DFT results

Q: What does LDA give for neutral antisite Mo on the Ge sublattice (next to 4 Ge, 3 Mo and 1 Ta) in Mo3TaGe7Si [Pm] (vs. pure elements, 24 atoms/cell) (remark: doubtful: it includes the strain energy of another functional's geometry)?
A: The formation energy is 2.12 eV.

Q: What does r²SCAN+D4 give for the (100) surface plane of GaLa5Se4 [I4/m] (t_film = 19.2 Å)?
A: The density of states within about 0.2 eV of the Fermi level is 0.449 states/eV per atom.

Task: estimate the SCAN+rVV10 result for a neutral Te vacancy (next to 1 Cu and 2 Pt) in PtCuTe4 [P2/m] (48-atom cell).
Answer: density of states within about 0.4 eV of the Fermi level 0.464 states/eV per atom

Q: What does HSEsol give for a Sr-on-Mg substitution in Co2MgP2 [I4/mmm] (site fraction 1/5)?
A: The density of states within about 0.4 eV of the Fermi level is 0.274 states/eV per atom, the spin polarisation near the Fermi level is 17.94 %, the net spin moment of the cell is 6.79 μB and the largest spin moment on one atom is 0.823 μB.

Q: What does SevenNet-0 (machine-learned potential) give for Pb4SSe2Te [P4/mmm] (remark: without LO-TO splitting)?
A: The highest zone-center phonon frequency is 166 cm-1.

Q: What does PET-OMat-S (machine-learned potential) give for the (11-20) surface plane of Hg3CdTe4 [R3m] (t_film = 9.2 Å)?
A: The surface energy is 0.12 J/m2.

Task: estimate the LDA result for the (100) surface plane of In3Ti [I4/mmm] (t_film = 6.2 Å) (remark: doubtful).
Answer: density of states within about 0.2 eV of the Fermi level 1.109 states/eV per atom

Q: What does PBEsol+DMFT give for WMn2Ba3O9 [P-3m1]?
A: The largest lasting moment of a d shell in the paramagnet is 3.924 μB and the largest instantaneous moment of a d shell is 4.053 μB.

Task: estimate the LDA result for the (11-20) surface plane of Co2Fe [P-3m1] (t_film = 7.9 Å).
Answer: calculated band gap 0.00 eV

Task: estimate the MEAM (force field) result for NiPt3 [R-3m].
Answer: volume 14.2 Å³/atom

Task: estimate the HSE result for the (100) surface plane of SnCu2Pd2 [C2/m] (t_film = 12.6 Å).
Answer: density of states within about 0.2 eV of the Fermi level 0.314 states/eV per atom

Q: What does HSE give for SnTi3O8 [P2]?
A: The density is 5.109 g/cm³, the mean distance to the nearest neighbour is 1.894 Å, the mean distance from Ti to its 6 nearest neighbours is 1.973 Å and the mean distance from Sn to its 6 nearest neighbours is 2.056 Å.

Task: estimate the GGA-PBEsol result for a Pd-on-Au substitution (8-fold site) in Au3NbZr4 [P4/mmm] (site fraction 1/12).
Answer: substitution energy -0.12 eV

Task: estimate the rVV10 result for a S-on-Se substitution (site 1 of 2) in MoNb2Se2Te4 [P3m1] (site fraction 1/8) (remark: doubtful: the cells may differ in a second way, such as a distortion that only some of them made, so their differences needn't come from the stated change).
Answer: substitution energy -0.32 eV

Task: estimate the LDA result for the (010) surface plane of PtNbSi [Pnma] (t_film = 7.6 Å).
Answer: density of states within about 0.2 eV of the Fermi level 0.874 states/eV per atom

Task: estimate the r²SCAN result for the (100) surface plane of GaIn2AsSb2 [I-4m2] (t_film = 6.6 Å).
Answer: mean distance to the nearest neighbour 2.668 Å, distance between the film's outermost nuclei 5.078 Å and shortest distance between two atoms 2.641 Å